First-principles data

Pb₂ZnSeTe₂ [P3m1, #156] (at 3 GPa) was studied in PET-OMAD-S (machine-learned potential), where its shear modulus (Hill average) equals 18.35 GPa, its Young's modulus (Hill average) equals 50.11 GPa, its elastic constant C11 equals 74.18 GPa, its elastic constant C12 equals 51.40 GPa, its elastic constant C13 equals 54.83 GPa and its elastic constant C33 equals 93.60 GPa.
HfZrSe₄ [P4̄m2, #115] was studied in MACE-MPA-0+D3(BJ) (machine-learned potential), where its formation energy equals -1.08 eV/atom.
tetragonal ferrous telluride [P4/nmm, #129] was studied in rev-vdW-DF2, where its density of states within about 0.2 eV of the Fermi level equals 0.710 states/eV per atom, its mean Fermi velocity equals 2.898 10⁵ m/s, its spin polarisation near the Fermi level equals 14.42 % and its largest spin moment on one atom equals 1.972 μB. Measurements on it find an ordered moment of 2.3 μB (for Fe, approximate).
Within PW91, Sr₂SnHfO₆ [P4/mmm, #123] is found to have a formation energy of -2.87 eV/atom.
Within PBEsol, a sheet of ZrSnTe₄ is found to have a work function of 5.24 eV.
Within PBEsol, SiGe [R3m] (+1% biaxial strain in the (0001) plane) is found to have a lattice constant a of 7.914 Å, a lattice constant c of 9.564 Å, a density of 3.869 g/cm³, a mean distance to the nearest neighbour of 2.392 Å, a shortest distance from Si to its first shell of neighbours of 2.382 Å and a longest distance from Si to its first shell of neighbours of 2.416 Å.
Within vdW-DF-cx, Ni2Ag3Cu2Ga [Pmmm] (-1% biaxial strain in the (001) plane) (remark: doubtful: it includes the strain energy of another functional's geometry) is found to have an energy relative to the unstrained cell of -1.707 meV/atom.
BiAlO₃ [R3, #146] was studied in PBE, where its density equals 7.489 g/cm³, its mean distance to the nearest neighbour equals 2.040 Å, its lattice constant a equals 5.583 Å and its lattice constant c equals 13.99 Å. Measurements on BiAlO3 (perovskite, R3c) find a density of 8.201 g/cm³ (from unit-cell volume).
Y9Sc2InN12 [C2/m] (+3% uniaxial strain along [001], other dimensions held) was studied in PBE, where its mean distance to the nearest neighbour equals 2.398 Å, its shortest distance from In to its first shell of neighbours equals 2.441 Å and its longest distance from In to its first shell of neighbours equals 2.470 Å.
NaAlAsI [Fmmm] (+1% biaxial strain in the (010) plane, other dimensions held) was studied in PBE, where its calculated smallest direct gap equals 1.279 eV.
ZrGeO4 [Cmmm] was studied in PW91, where its mean electron effective mass equals 0.38 m_e.
Within GFN1-xTB (tight binding), InGaAl₂P₄ [R3m, #160] (remark: without LO-TO splitting) is found to have a highest zone-center phonon frequency of 407 cm-1.